Relaxed structures from a DFT study of Ar on Nb's site at the 1/2⟨111⟩ screw dislocation in Nb (Im-3m)

They can include metastable forms and reference structures, such as a clean host or a free molecule. Learned potentials proposed many of the starting structures, and made any amorphous part.

The defect in the dipole's cell (ArNb404), relaxed in PBEsol with the first 210 atoms held:
405
Lattice="20.0833 -20.8592 1.4861 20.0833 20.8592 -1.4861 0 0 8.5031" pbc="T T T"
Nb 34.175 3.365 -0.151
Nb 6.013 5.881 -0.106
Nb 15.473 -1.025 0.122
Nb 30.237 1.029 0.224
Nb 10.142 3.651 0.221
Nb 30.234 5.734 0.209
Nb 27.484 -3.616 0.392
Nb 11.457 -8.085 0.644
Nb 11.462 -3.385 0.558
Nb 32.935 1.031 0.701
Nb 8.775 1.329 0.714
Nb 36.821 3.387 0.676
Nb 4.669 3.598 0.686
Nb 26.17 -1.316 1.019
Nb 18.139 -1.093 1.017
Nb 32.847 5.721 0.962
Nb 8.76 5.883 1.038
Nb 22.065 -3.538 1.114
Nb 18.024 -5.757 1.225
Nb 31.607 -1.334 1.165
Nb 7.447 -1.036 1.178
Nb 18.022 -15.104 1.255
Nb 22.016 -12.722 1.275
Nb 18.009 -10.43 1.293
Nb 22.019 -8.134 1.258
Nb 26.105 -5.878 1.344
Nb 14.088 -3.372 1.294
Nb 28.92 3.38 1.321
Nb 26.103 -10.428 1.428
Nb 14.072 -8.076 1.438
Nb 14.071 -12.788 1.451
Nb 35.56 1.017 1.526
Nb 3.401 1.272 1.47
Nb 30.24 -3.655 1.658
Nb 10.145 -1.034 1.655
Nb 7.389 3.617 1.793
Nb 20.811 -1.182 1.946
Nb 31.551 3.379 1.945
Nb 31.542 8.079 2.007
Nb 20.682 -5.812 2.14
Nb 24.762 -3.595 2.12
Nb 16.736 -3.391 2.119
Nb 28.871 -1.329 2.136
Nb 12.847 -1.041 2.131
Nb 20.678 -15.047 2.173
Nb 20.67 -10.429 2.211
Nb 16.691 -12.777 2.273
Nb 24.733 -12.705 2.3
Nb 24.736 -8.151 2.282
Nb 16.692 -8.084 2.259
Nb 12.761 -5.727 2.421
Nb 6.077 1.315 2.434
Nb 12.764 -10.432 2.472
Nb 28.852 -5.884 2.488
Nb 27.535 1.036 2.581
Nb 11.511 1.324 2.578
Nb 34.175 3.365 2.683
Nb 6.013 5.881 2.729
Nb 23.49 -1.273 2.89
Nb 19.394 -3.457 3.008
Nb 15.473 -1.025 2.956
Nb 30.234 5.734 3.043
Nb 19.392 -17.403 3.054
Nb 19.336 -8.107 3.14
Nb 23.378 -5.862 3.127
Nb 30.237 1.029 3.058
Nb 10.142 3.651 3.055
Nb 15.39 -15.137 3.239
Nb 23.371 -14.994 3.162
Nb 19.334 -12.752 3.156
Nb 23.37 -10.428 3.205
Nb 15.388 -5.726 3.211
Nb 27.484 -3.616 3.227
Nb 15.38 -10.431 3.275
Nb 27.473 -12.699 3.39
Nb 27.478 -8.159 3.373
Nb 11.462 -3.385 3.392
Nb 11.457 -8.085 3.478
Nb 32.935 1.031 3.535
Nb 8.775 1.329 3.548
Nb 36.821 3.387 3.51
Nb 4.669 3.598 3.52
Nb 32.847 5.721 3.796
Nb 22.065 -3.538 3.949
Nb 26.17 -1.316 3.853
Nb 18.139 -1.093 3.851
Nb 8.76 5.883 3.872
Nb 22.059 -17.322 4
Nb 31.607 -1.334 3.999
Nb 7.447 -1.036 4.012
Nb 18.022 -15.104 4.089
Nb 22.016 -12.722 4.109
Nb 18.009 -10.43 4.128
Nb 22.019 -8.134 4.092
Nb 18.024 -5.757 4.059
Nb 14.088 -3.372 4.128
Nb 26.105 -5.878 4.179
Nb 28.92 3.38 4.155
Nb 14.071 -12.788 4.286
Nb 26.103 -10.428 4.262
Nb 14.072 -8.076 4.272
Nb 3.401 1.272 4.305
Nb 35.56 1.017 4.36
Nb 30.24 -3.655 4.492
Nb 10.145 -1.034 4.489
Nb 7.389 3.617 4.627
Nb 20.811 -1.182 4.78
Nb 31.551 3.379 4.78
Nb 31.542 8.079 4.841
Nb 20.678 -15.047 5.007
Nb 20.67 -10.429 5.046
Nb 20.682 -5.812 4.975
Nb 24.762 -3.596 4.954
Nb 16.736 -3.391 4.953
Nb 28.871 -1.329 4.97
Nb 12.847 -1.041 4.966
Nb 16.691 -12.777 5.107
Nb 24.733 -12.705 5.135
Nb 24.736 -8.151 5.116
Nb 16.692 -8.084 5.093
Nb 12.764 -10.432 5.306
Nb 28.852 -5.884 5.322
Nb 12.761 -5.727 5.255
Nb 6.077 1.315 5.268
Nb 27.535 1.036 5.416
Nb 11.511 1.324 5.412
Nb 34.175 3.365 5.518
Nb 6.013 5.881 5.563
Nb 23.49 -1.273 5.725
Nb 19.394 -3.457 5.843
Nb 15.473 -1.025 5.79
Nb 19.392 -17.404 5.888
Nb 30.237 1.029 5.892
Nb 10.142 3.651 5.89
Nb 30.234 5.734 5.878
Nb 23.371 -14.994 5.996
Nb 19.334 -12.752 5.99
Nb 23.37 -10.427 6.039
Nb 19.336 -8.107 5.975
Nb 23.378 -5.862 5.961
Nb 15.388 -5.726 6.045
Nb 15.39 -15.137 6.073
Nb 15.38 -10.431 6.11
Nb 27.484 -3.616 6.061
Nb 27.473 -12.699 6.225
Nb 27.478 -8.159 6.207
Nb 11.462 -3.385 6.226
Nb 11.457 -8.085 6.313
Nb 36.821 3.387 6.344
Nb 32.935 1.031 6.37
Nb 8.775 1.329 6.382
Nb 4.669 3.598 6.355
Nb 32.847 5.721 6.63
Nb 26.17 -1.316 6.688
Nb 18.139 -1.093 6.686
Nb 8.76 5.883 6.706
Nb 22.059 -17.322 6.834
Nb 22.065 -3.538 6.783
Nb 31.607 -1.334 6.833
Nb 7.447 -1.036 6.847
Nb 18.022 -15.104 6.923
Nb 22.016 -12.722 6.943
Nb 22.019 -8.134 6.926
Nb 18.024 -5.757 6.894
Nb 18.009 -10.43 6.962
Nb 26.105 -5.878 7.013
Nb 14.088 -3.372 6.962
Nb 28.92 3.38 6.99
Nb 14.071 -12.788 7.12
Nb 26.103 -10.428 7.097
Nb 14.072 -8.075 7.106
Nb 3.401 1.272 7.139
Nb 35.56 1.017 7.195
Nb 30.24 -3.655 7.327
Nb 10.145 -1.034 7.324
Nb 7.389 3.617 7.461
Nb 20.811 -1.182 7.614
Nb 31.551 3.379 7.614
Nb 31.542 8.079 7.675
Nb 20.678 -15.047 7.841
Nb 20.682 -5.812 7.809
Nb 24.762 -3.595 7.789
Nb 16.736 -3.391 7.787
Nb 28.871 -1.329 7.804
Nb 12.847 -1.041 7.8
Nb 16.691 -12.777 7.942
Nb 20.67 -10.429 7.88
Nb 16.692 -8.084 7.927
Nb 24.733 -12.705 7.969
Nb 24.736 -8.151 7.951
Nb 12.764 -10.432 8.14
Nb 12.761 -5.727 8.089
Nb 6.077 1.315 8.103
Nb 28.852 -5.884 8.157
Nb 11.511 1.324 8.247
Nb 27.535 1.036 8.25
Nb 23.49 -1.273 8.559
Nb 19.392 -17.403 8.723
Nb 19.394 -3.457 8.677
Nb 23.371 -14.994 8.831
Nb 19.334 -12.752 8.824
Nb 19.336 -8.107 8.809
Nb 23.378 -5.862 8.795
Nb 15.39 -15.137 8.907
Nb 15.38 -10.431 8.944
Nb 23.37 -10.427 8.874
Nb 15.388 -5.726 8.88
Nb 27.478 -8.159 9.042
Nb 27.473 -12.699 9.059
Nb 22.059 -17.322 9.669
Nb 20.986 17.405 -1.184
Nb 11.526 10.425 -0.652
Nb 27.623 10.426 -0.599
Nb 15.639 8.149 -0.399
Nb 23.689 8.062 -0.377
Nb 15.632 12.693 -0.421
Nb 23.696 12.777 -0.404
Nb 19.703 5.808 -0.255
Nb 19.706 10.409 -0.294
Nb 19.7 15.049 -0.305
Nb 23.642 3.388 -0.238
Nb 15.619 3.59 -0.242
Nb 19.57 1.178 -0.068
Nb 19.573 19.678 -0.136
Nb 10.144 8.156 0.207
Nb 36.98 -1.273 0.403
Nb 4.824 -1.02 0.353
Nb 26.316 8.07 0.441
Nb 14.262 10.42 0.45
Nb 26.315 12.781 0.422
Nb 14.279 5.872 0.535
Nb 22.431 10.407 0.531
Nb 26.293 3.364 0.587
Nb 18.345 8.1 0.608
Nb 18.325 12.754 0.55
Nb 22.374 15.129 0.604
Nb 22.36 5.738 0.656
Nb 18.319 17.321 0.703
Nb 31.621 -5.888 0.843
Nb 18.314 3.535 0.763
Nb 7.538 -5.726 0.915
Nb 22.243 1.086 0.862
Nb 14.213 1.312 0.859
Nb 35.71 -3.599 1.186
Nb 3.561 -3.393 1.2
Nb 28.93 8.078 1.233
Nb 12.899 8.15 1.344
Nb 12.905 12.7 1.331
Nb 25.011 10.423 1.441
Nb 12.896 3.611 1.487
Nb 24.998 5.722 1.51
Nb 16.984 10.416 1.493
Nb 21.08 12.799 1.483
Nb 24.998 15.129 1.475
Nb 17.003 5.863 1.599
Nb 21.049 8.085 1.567
Nb 17.001 14.997 1.552
Nb 10.149 -10.431 1.681
Nb 30.232 -8.161 1.676
Nb 10.148 -5.739 1.669
Nb 20.983 3.449 1.706
Nb 20.984 17.402 1.655
Nb 24.909 1.018 1.756
Nb 16.892 1.268 1.823
Nb 20.81 -19.679 2.006
Nb 34.364 -5.879 1.984
Nb 6.209 -3.37 2.03
Nb 11.528 5.878 2.225
Nb 11.525 10.423 2.187
Nb 27.626 10.427 2.23
Nb 34.305 -1.319 2.276
Nb 2.159 -1.093 2.288
Nb 27.625 5.721 2.294
Nb 38.223 1.09 2.421
Nb 15.651 8.151 2.43
Nb 15.643 12.697 2.413
Nb 23.689 12.766 2.428
Nb 28.854 -10.431 2.535
Nb 23.685 8.076 2.454
Nb 19.69 15.04 2.528
Nb 23.644 3.384 2.601
Nb 15.618 3.587 2.587
Nb 19.694 5.819 2.574
Nb 8.844 -8.081 2.703
Nb 19.574 19.681 2.699
Nb 8.832 -3.384 2.767
Nb 19.57 1.174 2.767
Ar 19.946 10.844 2.826
Nb 32.989 -3.618 2.918
Nb 10.145 8.154 3.041
Nb 36.981 -1.272 3.238
Nb 4.823 -1.022 3.186
Nb 26.317 8.066 3.273
Nb 14.269 10.42 3.276
Nb 26.314 12.786 3.252
Nb 26.293 3.366 3.42
Nb 14.275 5.871 3.366
Nb 22.444 10.382 3.425
Nb 18.289 12.767 3.443
Nb 22.359 15.102 3.45
Nb 22.358 5.741 3.477
Nb 18.359 8.112 3.454
Nb 18.323 17.323 3.531
Nb 18.315 3.531 3.594
Nb 31.619 -5.885 3.678
Nb 7.539 -5.724 3.749
Nb 22.24 1.085 3.696
Nb 14.212 1.309 3.696
Nb 35.708 -3.595 4.013
Nb 3.561 -3.395 4.045
Nb 28.929 8.08 4.068
Nb 12.9 8.151 4.176
Nb 12.899 12.694 4.163
Nb 12.898 3.608 4.322
Nb 24.995 5.715 4.343
Nb 25.041 10.418 4.274
Nb 24.994 15.132 4.305
Nb 16.996 5.85 4.423
Nb 21.066 8.033 4.441
Nb 16.944 10.408 4.368
Nb 21.083 12.815 4.442
Nb 16.979 15.019 4.39
Nb 10.153 -10.431 4.519
Nb 30.233 -8.16 4.51
Nb 10.149 -5.739 4.505
Nb 20.986 3.449 4.539
Nb 20.99 17.401 4.486
Nb 24.907 1.021 4.592
Nb 16.889 1.269 4.658
Nb 20.81 -19.68 4.84
Nb 34.36 -5.882 4.816
Nb 6.21 -3.371 4.863
Nb 11.52 10.424 5.019
Nb 34.305 -1.317 5.112
Nb 2.158 -1.092 5.121
Nb 27.622 5.72 5.128
Nb 11.53 5.877 5.059
Nb 27.618 10.426 5.075
Nb 15.636 12.702 5.248
Nb 38.224 1.089 5.257
Nb 15.645 8.136 5.262
Nb 23.697 8.073 5.29
Nb 23.699 12.769 5.27
Nb 28.853 -10.431 5.37
Nb 23.645 3.381 5.434
Nb 15.621 3.594 5.426
Nb 19.688 5.801 5.408
Nb 19.688 10.388 5.394
Nb 19.693 15.05 5.367
Nb 8.844 -8.084 5.539
Nb 19.573 19.677 5.532
Nb 8.832 -3.383 5.602
Nb 19.568 1.177 5.6
Nb 32.991 -3.618 5.753
Nb 10.144 8.154 5.874
Nb 4.822 -1.024 6.02
Nb 36.982 -1.274 6.072
Nb 26.312 8.062 6.112
Nb 14.263 10.418 6.124
Nb 26.308 12.791 6.092
Nb 14.272 5.874 6.203
Nb 22.36 10.412 6.241
Nb 26.295 3.363 6.256
Nb 22.358 5.736 6.328
Nb 18.368 8.142 6.286
Nb 18.358 12.701 6.26
Nb 22.362 15.108 6.288
Nb 18.319 3.535 6.433
Nb 18.327 17.317 6.371
Nb 31.618 -5.886 6.511
Nb 22.243 1.084 6.53
Nb 14.212 1.31 6.528
Nb 7.537 -5.726 6.584
Nb 35.713 -3.602 6.856
Nb 3.564 -3.389 6.872
Nb 28.931 8.08 6.902
Nb 12.898 8.152 7.01
Nb 12.902 12.695 6.996
Nb 25.007 10.421 7.097
Nb 24.998 15.132 7.139
Nb 12.897 3.608 7.156
Nb 24.995 5.72 7.173
Nb 17.012 10.419 7.193
Nb 21.043 12.741 7.231
Nb 16.998 14.99 7.21
Nb 30.23 -8.16 7.345
Nb 10.15 -5.738 7.338
Nb 16.999 5.855 7.251
Nb 21.036 8.106 7.263
Nb 10.156 -10.431 7.35
Nb 24.909 1.018 7.427
Nb 20.985 3.446 7.373
Nb 16.89 1.267 7.491
Nb 20.81 -19.68 7.675
Nb 34.357 -5.887 7.653
Nb 6.21 -3.368 7.698
Nb 34.305 -1.317 7.945
Nb 11.53 5.879 7.894
Nb 2.16 -1.09 7.956
Nb 27.619 5.721 7.963
Nb 38.224 1.09 8.09
Nb 28.852 -10.431 8.204
Nb 8.845 -8.084 8.371
Nb 8.834 -3.383 8.436
Nb 32.991 -3.617 8.588

The defect in the perfect supercell (ArNb215), relaxed in PBEsol with the first 24 atoms held:
216
Lattice="21.3781 0 -0.9448 12.0252 20.8283 0 0 0 8.5031" pbc="T T T"
Nb 12.025 11.571 0
Nb 24.05 13.886 0
Nb 20.042 16.2 0
Nb 10.689 9.257 0.945
Nb 6.681 11.571 0.945
Nb 22.714 16.2 0.945
Nb 9.353 11.571 1.89
Nb 21.378 18.514 1.89
Nb 12.025 11.571 2.834
Nb 24.05 13.886 2.834
Nb 20.042 16.2 2.834
Nb 10.689 9.257 3.779
Nb 6.681 11.571 3.779
Nb 22.714 16.2 3.779
Nb 9.353 11.571 4.724
Nb 21.378 18.514 4.724
Nb 12.025 11.571 5.669
Nb 24.05 13.886 5.669
Nb 20.042 16.2 5.669
Nb 10.689 9.257 6.614
Nb 6.681 11.571 6.614
Nb 22.714 16.2 6.614
Nb 9.353 11.571 7.558
Nb 21.378 18.514 7.558
Nb 8.021 -0.001 -0.001
Nb 16.042 0 0.006
Nb 4.017 2.312 -0.002
Nb 12.025 2.312 0.01
Nb 8.019 4.629 -0.004
Nb 16.033 4.625 0.002
Nb 4.017 6.942 0
Nb 12.022 6.946 0.003
Nb 20.034 6.942 -0.01
Nb 8.017 9.257 -0.002
Nb 16.03 9.262 -0.012
Nb 24.051 9.258 0.012
Nb 20.042 11.573 -0.002
Nb 8.018 13.883 0.002
Nb 16.033 13.884 -0.002
Nb 12.023 16.194 0.006
Nb 28.057 16.195 -0.004
Nb 16.039 18.512 0.008
Nb 24.049 18.51 0.002
Nb 32.064 18.523 0.004
Nb 12.021 20.814 0.002
Ar 20.3 2.752 0.351
Nb 6.686 2.313 0.931
Nb 14.691 2.308 0.936
Nb 2.678 4.623 0.935
Nb 10.691 4.628 0.945
Nb 18.632 4.672 0.947
Nb 6.683 6.945 0.942
Nb 14.688 6.945 0.943
Nb 22.718 6.949 0.939
Nb 18.707 9.261 0.932
Nb 14.698 11.573 0.946
Nb 22.711 11.576 0.944
Nb 10.687 13.882 0.947
Nb 18.705 13.884 0.945
Nb 26.722 13.883 0.947
Nb 18.709 18.511 0.947
Nb 26.719 18.509 0.945
Nb 14.694 20.825 0.947
Nb 22.715 20.826 0.946
Nb 30.72 20.817 0.945
Nb 14.696 16.195 0.955
Nb 1.417 2.271 1.895
Nb 9.356 2.314 1.889
Nb 17.303 2.297 1.925
Nb 5.348 4.631 1.877
Nb 13.354 4.625 1.896
Nb 21.42 4.696 1.941
Nb 9.353 6.941 1.89
Nb 17.343 6.966 1.892
Nb 5.349 9.258 1.889
Nb 13.36 9.26 1.888
Nb 21.379 9.261 1.884
Nb 17.369 11.571 1.887
Nb 25.387 11.572 1.888
Nb 13.359 13.882 1.89
Nb 21.378 13.886 1.887
Nb 9.352 16.196 1.89
Nb 17.37 16.199 1.891
Nb 25.386 16.195 1.89
Nb 13.36 18.506 1.879
Nb 29.39 18.504 1.894
Nb 17.376 20.82 1.887
Nb 25.384 20.824 1.893
Nb 8.021 0 2.833
Nb 4.047 2.304 2.837
Nb 12.021 2.312 2.842
Nb 8.018 4.628 2.83
Nb 16.024 4.628 2.837
Nb 4.011 6.946 2.829
Nb 12.024 6.943 2.837
Nb 20.038 6.951 2.831
Nb 8.017 9.257 2.833
Nb 16.032 9.254 2.831
Nb 24.053 9.264 2.836
Nb 20.041 11.572 2.83
Nb 8.015 13.883 2.836
Nb 16.033 13.888 2.835
Nb 12.022 16.196 2.836
Nb 28.06 16.201 2.836
Nb 16.035 18.506 2.84
Nb 24.052 18.511 2.836
Nb 32.057 18.507 2.837
Nb 28.059 20.814 2.836
Nb 20.019 2.273 2.907
Nb 12.045 20.759 2.87
Nb 10.684 -0.001 3.78
Nb 18.712 0.007 3.781
Nb 6.68 2.312 3.775
Nb 14.683 2.306 3.787
Nb 2.683 4.628 3.774
Nb 10.683 4.629 3.78
Nb 18.7 4.615 3.771
Nb 6.681 6.942 3.775
Nb 14.689 6.941 3.78
Nb 22.722 6.957 3.776
Nb 18.712 9.258 3.77
Nb 14.697 11.574 3.777
Nb 22.715 11.578 3.779
Nb 10.687 13.884 3.779
Nb 18.706 13.887 3.778
Nb 26.722 13.883 3.778
Nb 14.697 16.194 3.786
Nb 18.708 18.511 3.782
Nb 26.718 18.513 3.783
Nb 14.704 20.818 3.782
Nb 21.371 0.001 4.749
Nb 1.328 2.3 4.714
Nb 9.352 2.315 4.724
Nb 17.375 2.309 4.749
Nb 5.339 4.633 4.715
Nb 13.356 4.631 4.728
Nb 21.376 4.627 4.729
Nb 9.352 6.944 4.723
Nb 17.359 6.944 4.713
Nb 5.349 9.261 4.724
Nb 13.357 9.261 4.723
Nb 21.373 9.269 4.718
Nb 17.369 11.573 4.719
Nb 25.388 11.574 4.727
Nb 13.362 13.88 4.724
Nb 21.378 13.888 4.722
Nb 9.356 16.195 4.726
Nb 17.373 16.193 4.726
Nb 25.384 16.196 4.724
Nb 13.363 18.496 4.734
Nb 29.39 18.505 4.725
Nb 17.372 20.817 4.723
Nb 25.382 20.822 4.726
Nb 8.021 -0.001 5.669
Nb 16.027 0.004 5.681
Nb 4.013 2.305 5.657
Nb 12.027 2.312 5.672
Nb 20.034 2.298 5.711
Nb 8.02 4.628 5.664
Nb 16.019 4.618 5.674
Nb 4.018 6.946 5.662
Nb 12.024 6.941 5.67
Nb 20.043 6.955 5.66
Nb 8.018 9.258 5.669
Nb 16.029 9.26 5.663
Nb 24.051 9.259 5.668
Nb 20.04 11.573 5.665
Nb 8.016 13.881 5.67
Nb 16.035 13.881 5.67
Nb 12.023 16.193 5.672
Nb 28.058 16.195 5.669
Nb 16.039 18.508 5.672
Nb 24.051 18.514 5.67
Nb 10.687 0.001 6.615
Nb 6.684 2.313 6.607
Nb 14.685 2.31 6.619
Nb 2.681 4.638 6.604
Nb 10.686 4.626 6.614
Nb 18.665 4.669 6.558
Nb 6.682 6.942 6.609
Nb 14.694 6.947 6.612
Nb 22.732 6.977 6.595
Nb 18.704 9.26 6.606
Nb 14.697 11.568 6.613
Nb 22.715 11.575 6.614
Nb 10.689 13.886 6.615
Nb 18.706 13.884 6.613
Nb 26.723 13.886 6.615
Nb 14.696 16.199 6.617
Nb 10.696 18.509 6.623
Nb 18.703 18.51 6.615
Nb 26.725 18.512 6.616
Nb 14.695 20.81 6.617
Nb 30.709 20.792 6.596
Nb 1.391 2.3 7.502
Nb 5.349 4.627 7.55
Nb 21.416 4.688 7.473
Nb 9.35 2.313 7.556
Nb 17.352 2.304 7.554
Nb 13.359 4.633 7.567
Nb 9.352 6.94 7.556
Nb 17.362 6.948 7.56
Nb 5.347 9.259 7.559
Nb 13.358 9.259 7.557
Nb 21.374 9.264 7.558
Nb 17.371 11.574 7.556
Nb 25.387 11.572 7.558
Nb 13.362 13.882 7.56
Nb 21.378 13.885 7.557
Nb 9.352 16.2 7.562
Nb 17.37 16.194 7.559
Nb 25.385 16.199 7.559
Nb 13.363 18.501 7.562
Nb 29.396 18.515 7.573
Nb 17.375 20.826 7.556
Nb 25.385 20.822 7.565
